Simulation summary

Mg2Hg3S5 (Imm2)
functional: PBEsol
orientationally averaged effective hole mass (harmonic average): 0.274 m_0